DFT results

Ca2Rh2SnSiN2 (P21/m); r²SCAN; theoretical density: 5.477 g cm⁻³; nearest-neighbor distance averaged over all atoms: 2.085 Å; lattice parameter a: 8.307 Å; cell parameter along the b axis: 3.852 Å; unit-cell edge length c: 8.732 Å; lattice angle β of the conventional cell: 90.35 °